Simulation summary

compound & space group & case & method & remark & result \\
\hline
Cr4SnS8 & F-43m & (001) surface, 10.0 Å film & HSE12s & - & ionization energy 6.2 eV \\
lanthanum tin telluride La$_5$SnTe$_4$ & I4/m & Y-on-La substitution (next to 1 Sn and 5 Te), 1 in 15 & r²SCAN & - & substitution energy 0.5 eV \\
magnesium cadmium selenide Mg$_2$CdSe$_3$ & Cc & - & TPSSh & - & computed widest gap near the Fermi level 2.776 eV; computed gap between filled and empty levels 2.776 eV \\
Gd$_2$Si$_2$O$_7$ & C2/m & neutral missing O atom (site 3 of 3), 33-atom cell, from the pure elements & GGA-PBEsol & - & formation energy 6.0 eV \\
scandium oxide Sc$_3$O & R-3c & Lu-on-Sc substitution, 1 in 24 & r²SCAN & - & lattice constant a 5.650 Å; lattice constant c 15.52 Å; mean distance from the doped site to its 2 nearest neighbours 2.313 Å; change in volume per atom 0.673 % \\
strontium magnesium bismuth iodide SrMgBiI & R-3m & - & HLE17 & - & hole mass (harmonic mean over directions) 0.403 m_e \\
ordered PbS$_{0.75}$Te$_{0.25}$ & Cm & neutral missing S atom (6-fold site), 32-atom cell, from the pure elements & PET-MAD-S 1.6 (machine-learned potential) & doubtful: it includes the strain energy of another functional's geometry & formation energy 2.7 eV \\
tin selenide SnSe$_5$ & C2/m & Pb-on-Sn substitution, 1 in 6 & HSE06+D3(BJ) & doubtful: it includes the strain energy of another functional's geometry & substitution energy 1.2 eV \\
gold copper fluoride AuCuF$_6$ & P2$_1$/c & - & vdW-DF2 & doubtful: it includes the strain energy of another functional's geometry & formation energy -1.2 eV/atom \\
half-Heusler IrNbGe & F-43m & neutral Ir on the Ge site, 48-atom cell & DD-r²SCANH & doubtful & computed gap between filled and empty levels 0.166 eV \\
Ruddlesden–Popper Sn$_2$Ba$_3$O$_7$ & - & Bi-on-Sn substitution, 1 in 4 & r²SCAN+rVV10 & doubtful: it includes the strain energy of another functional's geometry & substitution energy 3.0 eV \\
HfZrO2 & P321 & - & SCAN+rVV10 & - & density of states within about 0.4 eV of the Fermi level 0.042 states/eV per atom; energy of mixing from ZrO and HfO in the P-62m structure 5.020 meV/atom \\